Computed values

Formula & Symmetry & Case & Functional & Remark & Result \\
\hline
fluorinated wurtzite ZnO (10$\bar{1}$0) surface with an F coverage of 11.9 nm⁻² & - & reaction Zn(C2H5)2* → Zn vacancy + Zn(C2H5)2(g) at a top Zn atom (originally bonded to 4 F and 1 O), 1.34 nm² supercell & r2SCAN+rVV10 & not checked against measurements; a state may be metastable; the surface is metastable, as it has a lower form & desorption energy of the etch product 1.40 eV \\
ordered Hf$_{0.5}$Zr$_{0.5}$O$_2$ & Pc, No. 7 & nearest-neighbor Si$_{Hf}$–O$_{i}$ pair, polar orthorhombic phase, Hf and Zr in alternate (001) planes, charge -2, on the O site with 2 Hf at 2.04 to 2.13 Å and 1 Zr at 2.17 Å and the O site with 2 Zr at 2.03 to 2.16 Å and 1 Hf at 2.13 Å, atom: O with 1 Si at 1.66 Å, 1 Hf at 2.18 Å and 1 Zr at 2.24 Å, part of the defect & HSE06 ΔSCF on r2SCAN geometries & such values missed their lab check & core-level O 1s binding-energy shift (relative to the mean over O's sites in the perfect crystal) -0.18 eV \\
the transition state of the gas-phase ligand exchange Ti(CH3)Cl3 + Si2H6 → TiHCl3 + CH3SiH2SiH3 & - & singlet path & ωB97X-D3(BJ) & - & Ti-C distance (breaking bond) 2.24 Å; Ti-C Mayer bond order (breaking bond) 0.69; Si-H distance (breaking bond) 1.60 Å; Si-H Mayer bond order (breaking bond) 0.48; Ti-H distance (forming bond) 1.81 Å; Ti-H Mayer bond order (forming bond) 0.41 \\
clean Pt(111) & - & inhibitor layer of butanethiol (bound by BuSH → C4H9S* + ½ H2), 1.67 nm² surface unit cell, packing density 0.6 molecules/nm² & r2SCAN+rVV10 & - & work function 5.21 eV \\